Simulation summary

LC-ωPBE-D3(BJ)/SMD//B3LYP-D4 gives the cleavage of the Si–N bond by aqueous H2PO4⁻ in the Si(CH3)2(NH2)-NHSiH3 cluster model of SiCN (3 further explicit waters, etchant at 1 mol/L, associative path) (remark: this method missed its lab check) a relative Gibbs energy of the post-reaction complex (25 °C, separated reactants as zero) of -20.0 kJ/mol.
PBE0-D3(BJ)/SMD//B3LYP-D4 gives the cleavage of the Si–O bond by aqueous H2PO4⁻ in the Si(OSiH3)2(OH)-OH cluster model of SiO2 (3 further explicit waters, etchant at 1 mol/L, associative path) (remark: this method missed its lab check) a relative Gibbs energy of the post-reaction complex (25 °C, separated reactants as zero) of 0.7 kJ/mol.